{"compound": "Ba2CuSn2F14", "space_group": "No. 15", "method": "r2SCAN+U", "m(Cu) [Bohr magnetons]": 0.77}
{"compound": "CoNiPt", "space_group": "No. 11", "method": "DFT-r2SCAN", "m(Co) [Bohr magnetons]": 2.08, "m(Ni) [Bohr magnetons]": 0.91, "m(Pt) [Bohr magnetons]": 0.35}
{"compound": "C28H22CuN4O6", "space_group": "P-1", "method": "r2SCAN+rVV10", "m(Cu) [Bohr magnetons]": 0.68}
{"compound": "SrMo4O12", "space_group": "No. 229", "method": "r2SCAN+U", "m(Mo) [Bohr magnetons]": 0.10}
{"compound": "Ti4FeIr5", "space_group": "No. 123", "method": "DFT-r2SCAN", "m(Fe) [Bohr magnetons]": 3.12}
{"compound": "Ba2LaIrO6", "space_group": "C2/m", "method": "DFT-r2SCAN", "m(Ir) [Bohr magnetons]": 0.87}
{"compound": "LaYAg2", "space_group": "No. 123", "method": "DFT-r2SCAN", "m(La) [Bohr magnetons]": 0.07}
{"compound": "RhPd14Sb", "space_group": "Amm2", "method": "DFT-r2SCAN", "m(Rh) [Bohr magnetons]": 0.86}